First-principles data

| crystal | space group | theory | result |
|---|---|---|---|
| C14H10Cl2N2O | P-1 | r2SCAN+rVV10 shifted to the HSE06 gap | onset of direct absorption at 1 per μm 3.82 eV; theoretical onset above band gap 0.04 eV; onset of direct absorption at 10 per μm 3.92 eV; direct absorption at 589 nm 0.00 per μm; efficiency of an ideal solar cell 0.5 μm thick by direct absorption 0.2 % |
| Fe5(TeO3)6Cl2 | P1 | r2SCAN+U+rVV10 | nearest neighbours (Te–O) 1.88 Å; nearest neighbours (Fe–O) 1.94 Å; nearest neighbours (Te–Cl) 2.94 Å |
| ordered Sr0.25Ca0.75Se | P4/mmm | r2SCAN+rVV10 | formation energy -2.3 eV per atom |
| VPd9Zn2 | P4/mmm | r²SCAN | resistivity times mean free path along worst axis 30.0 ×10⁻¹⁶ Ω m² |
| FeCo2Ir | P4/mmm | r²SCAN | colour CIELAB (L*) 84; colour CIELAB (a*) 0.00; colour CIELAB (b*) 3; colour CIELAB (C*) 3 |
| YbHCl | P4/nmm | r²SCAN | quadrupole coupling size (Cl) 3.06 MHz; highest NQR line (Cl) 1.53 MHz |
| Ba2Ir7O18 | P-1 | r²SCAN | log moment slope with log volume 2.71; hydrostatic bulk modulus 141 GPa |
| BaPt2Al | Pmmn | r²SCAN | nearest neighbours (Pt–Al) 2.56 Å; nearest neighbours (Ba–Pt) 3.40 Å |
| Ba4Sb2SiS11 | Cmc2_1 | r2SCAN+rVV10 | electrons per atom (filled shells, S 3p) 4.8; band centre from the valence band top (filled shells, S 3p) -2.68 eV |
| BaAg2Al | P63/mmc | r²SCAN | interband ε2 (0.5 eV) 30; interband ε2 (0.75 eV) 27; interband ε2 (1 eV) 21; interband ε2 (1.25 eV) 14; interband ε2 (1.5 eV) 11; interband ε2 (2 eV) 8.8 |
| Tl2Ag2NpSe4 | C2/m | r2SCAN+rVV10 | electrons per atom (filled shells, Tl 6s) 1.9; band centre from the valence band top (filled shells, Tl 6s) -4.62 eV; electrons per atom (filled shells, Tl 6p) 1.0; electrons per atom (filled shells, Ag 4d) 9.8; band centre from the valence band top (filled shells, Ag 4d) -3.90 eV; electrons per atom (filled shells, Np 6d) 2.3 |
| LaScSn | P4/nmm | r²SCAN | reflectance (450 nm) 45 %; reflectance (550 nm) 48 %; reflectance (633 nm) 46 %; reflectance (650 nm) 46 % |
| SrC8 | P6/mmm | r²SCAN | mean Bader basin volume (Sr) 23.9 Å³; mean Bader basin volume (C) 10.0 Å³ |
| Na2Cu(OH)4 | Pna2_1 | r²SCAN | elastic constant (C44) 26.9 GPa; elastic constant (C55) 24.4 GPa; elastic constant (C66) 25.0 GPa |
| Ba2CrTaSe6 | C2/m | r2SCAN+rVV10 | formation energy -1.5 eV per atom |
| Ta5Ga3 | I4/mcm | r²SCAN | plasma frequency 3.60 eV; rms Fermi velocity 3.89 ×10⁵ m/s; resistivity times mean free path 15.7 ×10⁻¹⁶ Ω m²; lowest plasma frequency 3.16 eV; highest plasma frequency 3.80 eV; resistivity times mean free path along best axis 13.9 ×10⁻¹⁶ Ω m² |
| ZrCoPt2 | I4/mmm | r2SCAN + spin-orbit coupling | magnetic anisotropy constant 1.20 MJ/m³; magnetic anisotropy energy 0.47 meV per magnetic atom; magnetic anisotropy field 9.3 T; magnetic hardness parameter 3.77; bound on the energy product 21 kJ/m³; spin magnetisation 0.33 T |
| In5Se | P4/mmm | r²SCAN | states at the Fermi level 0.32 per eV per atom |
| Sc2MgAg | Fm-3m | r²SCAN | electrons per atom (filled shells, Sc 3d) 1.9; band centre from the Fermi level (filled shells, Sc 3d) -1.29 eV; electrons per atom (filled shells, Ag 4d) 9.7; band centre from the Fermi level (filled shells, Ag 4d) -5.09 eV |
| Rb2KCuO2 | Pnnm | r2SCAN + spin-orbit coupling | valence spin splitting 0.00 meV; valence spin splitting coefficient α 0.00 eV Å; conduction spin splitting 0.00 meV; conduction spin splitting coefficient α 0.00 eV Å |
| C9H3N3 | P2_1 | r2SCAN+rVV10 | mean electron effective mass 2.30 electron masses |
| V2CrCo3Ga2 | Pn-3m | r²SCAN | absorption of a small sphere in water (400 to 700 nm) 6.9 μm²/μm³; absorption of a small sphere in water (700 to 1350 nm) 2.6 μm²/μm³ |
| CoNi4Zn5 | P4/mmm | r²SCAN | volume 12 Å³ per atom |
| RbLiSrCl4 | P2_1/m | r2SCAN+rVV10 | distance to the next valence band 0.01 eV |